Calculations on the reaction Ru(tmm)(CO)3 → C7H5O3Ru* + H* (by C-H scission; Ru(tmm)(CO)3 = tricarbonyl(trimethylenemethane)ruthenium) at a full inhibitor layer of (dimethylamino)trimethylsilane (bound by SiMe3(NMe2) → SiC5H14N* + ½ H2; 1.9 per nm²) on Ru (0001), bare (surface cell area 1.57 nm², p = 10 Pa) with transition-state theory on optB88-vdW//r2SCAN+rVV10 (remark: not checked against measurements; from a constrained structure, not a true saddle; the inhibitors move aside, over an unknown barrier; the rate leaves out the wait in a deeper state, so may be far too fast; the top may be a constrained point on the way into the layer; with estimated vibrations) yield a log10 of the net rate per site in s⁻¹ at 150 °C, ignoring competing reactions of -11.6, a log10 of the net rate per site in s⁻¹ at 250 °C, ignoring competing reactions of -9.7 and a log10 of the net rate per site in s⁻¹ at 350 °C, ignoring competing reactions of -8.4. Calculations on tricarbonyl(trimethylenemethane)ruthenium adsorbed on a full inhibitor layer of (dimethylamino)trimethylsilane (bound by SiMe3(NMe2) + H* → SiC3H9* + C2H7N; 2.0 per nm²) on β-Si3N4(0001) with 6.0 OH and 6.0 NH per nm² (1.50 nm² cell) with transition-state theory on optB88-vdW//r2SCAN+rVV10 (remark: not checked against measurements; the slab has a lower form; with estimated vibrations) yield a log10(k_des/s⁻¹) for molecular desorption at 150 °C of 12.2. With transition-state theory on r2SCAN+rVV10, we obtain for the reaction O-H* + PH3 → O-PH2* + H2 on methylated a-SiO₂ (SiOCH model) with 2.8 Si-CH₃ and 1.4 OH per nm² (surface cell area 1.45 nm², p = 10 Pa) (remark: this method missed its lab check on sticking probabilities; one patch of a glass that a learned potential made; the slab may have a lower form) a log10 of the net rate per site in s⁻¹ at 150 °C, ignoring competing reactions of -29.5, a log10 of the net rate per site in s⁻¹ at 250 °C, ignoring competing reactions of -23.6, a log10 of the net rate per site in s⁻¹ at 350 °C, ignoring competing reactions of -19.6 and a log10 of the net rate per site in s⁻¹ at 450 °C, ignoring competing reactions of -16.7. With ωB97M(2)//PBE0-D3(BJ), we obtain for the gas-phase reaction Rh(EtCp)(C2H4)2 + NH3 → Rh(NH2)(C2H4)2 + EtCpH (remark: not checked against measurements) a ΔrH(298 K) of 238.6 kJ mol⁻¹. Calculations on AuLi₂Sn₂ (space group I4₁/amd, No. 141) (geometry optimized at the r²SCAN level) with PBEsol yield a v_F (Fermi-surface average) of 8.18 ×10⁵ m/s. With RPBE//r2SCAN+rVV10, we obtain for the ligand transfer O* + NbCl5 → O-NbCl4* + Cl*, which hands Cl to a top Hf atom (originally bonded to 6 O) on bare monoclinic HfO2(-111) (1.31 nm² cell) (remark: not checked against measurements; a higher saddle may lie on the way) an activation energy from the adsorbed state of 0.32 eV, a transition state energy with respect to the separated reactants of -0.77 eV and a reverse activation energy of 0.27 eV. With PBEsol, we obtain for a single Co atom adsorbed on bare Si(100) in the p(2×2) asymmetric-dimer reconstruction (remark: the same calculation in r2SCAN+rVV10 missed its lab check on metal adatoms; the adatom is metastable, as it's lower once it enters or rearranges the surface; it lies within the top layers, so is no ordinary adatom) an energy change on adsorbing an isolated atom on the surface (negative if bound) of -5.258 eV. Calculations on the gas-phase oxidative addition Rh(acac)(cod) + NH3 → RhH(acac)(NH2)(cod) (acac: acetylacetonate, cod: 1,5-cyclooctadiene) with ωB97X-D3(BJ) yield an activation entropy ΔS‡ at 298 K and 1 bar for the singlet pathway from isolated reactants of -144.3 J/(mol K) and a zero-point vibrational energy contribution to the enthalpy of activation from separated reactants along the singlet path of -2.2 kJ mol⁻¹. Calculations on the gas-phase dissociative electron attachment e⁻ + RhCp(CO)(PH3) → RhCp(CO)⁻ + PH3 with ωB97M-V//ωB97X-D3(BJ) (remark: not checked against measurements) yield a thermodynamic threshold (T = 0 K) of 0.45 eV. Calculations on Gd-substituted polar orthorhombic ZrO₂ with Gd on 12.5% of cation sites and 3.12% of the O sites vacant to compensate it (single-domain (111) epitaxial film at +2% in-plane biaxial strain, single Zr₂₈Gd₄O₆₂ SQS, 1 ∥ long axis, 3 ∥ polarization defined relative to the fluorite phase) with r2SCAN+rVV10 (remark: not checked against measurements; the polar phase is strongly distorted; a more distorted form of the stress-free polar phase is lower) yield an elastic modulus C44 of 52 GPa, an elastic modulus C55 of 37 GPa and an elastic modulus C66 of 71 GPa. With r2SCAN, we obtain for an interstitial O atom (Oᵢ) in WC (tungsten carbide) (space group P6̄m2, No. 187) (H₂O and H₂ partial pressures of 1 bar each, compound formation neglected) (remark: not checked against measurements) a base-10 logarithm of the solid solubility of oxygen at 100 °C in atoms per matrix atom of -61.8, a base-10 logarithm of the solid solubility of oxygen at 400 °C in atoms per matrix atom of -35.5 and a base-10 logarithm of the solid solubility of oxygen at 800 °C in atoms per matrix atom of -23.2. Calculations on the gas-phase ion-pair formation e⁻ + Ir(CO)(CNMe) → Ir(CO)⁺ + CNMe⁻ (as loosely held pieces) + e⁻ (CNMe: methyl isocyanide) with r2SCAN-D4//ωB97X-D3(BJ) (remark: not checked against measurements) yield a thermodynamic threshold (T = 0 K) of 11.34 eV.